DFT results

[GAM] Cs2Hg2Br2I3Cl [Pm]: average electron effective mass = 0.45 m_0
[SG4] ZrTaC2 [P3m1]: near-Fermi-level density of states (DOS, window half-width ≈ 0.4 eV) = 0.269 states/eV per atom
[DFT (PBEsol)] Y2HfN3 [P-3m1], (11-20) surface, 10.0 Å film: surface energy γ = 2.56 J/m²
[r2SCAN+D3(BJ)-ATM] Ba4SbTe2Cl (100) [I4/mmm], t_film = 6.9 Å: ionization potential = 3.35 eV
[HSEsol] Mn3Pt [Pm-3m] (remark: doubtful: the result may owe much to the strain of another method's geometry): magnetic moment = 2.94 μB/atom
[hybrid DFT (HSE06)] Ba2CaB2S6 [C2/m]: cell volume per atom = 24.2 A^3/atom
[SOGGA] Mn2Fe3Co4Ni3 [Cm], neutral vacant cobalt site (Va_Co) (next to 5 Co, 4 Mn and 3 Ni), supercell size: 36 atoms, reference: pure elements (remark: doubtful: it includes the strain energy of another functional's geometry): formation energy = 2.51 eV
[hybrid DFT (HSE06)] AlB5N6 [P3m1]: unit-cell edge length a = 2.633 angstrom, cell parameter along the c axis = 13.10 angstrom
[PET-OMat-S (machine-learned potential)] AgCd2AlS4 [I-42m]: cell volume per atom = 23.8 A^3/atom
[DFT (PBEsol)] MgZnSe2 (100) [Pmn21], t_film = 6.1 Å: surface energy γ = 0.48 J/m²
[DFT (r2SCAN)] V5Pd7 [C2/m]: near-Fermi-level density of states (DOS, window half-width ≈ 0.4 eV) = 0.946 states/eV per atom
[hybrid DFT (HSE06)] PdAu [Pmma]: near-Fermi-level density of states (DOS, window half-width ≈ 0.2 eV) = 0.363 states/eV per atom, ⟨vF⟩ = 5.936 10⁵ m/s
[DFT (PBEsol)] ScHf4Zn5 [P4/mmm]: min. optical phonon freq. at Γ (imag. as negative) = 52.69 cm^-1
[PET-MAD-S 1.6 (machine-learned potential)] La4BBrCl4 (100) [C2/m], t_film = 8.6 Å: surface energy γ = 0.14 J/m²
[PET-OMat-S (machine-learned potential)] Ta3V3Nb [R-3]: Debye temperature (elastic) = 188.4 K
[DFT (PBEsol)] LaNi3Si2 (10-10) [P63/mmc], t_film = 6.8 Å: computed energy gap = 0.00 eV